{"compound": "orthorhombic Hf3Cr2Ga6", "space_group": "No. 59", "method": "r2SCAN", "enthalpy of formation [eV per atom]": -0.42}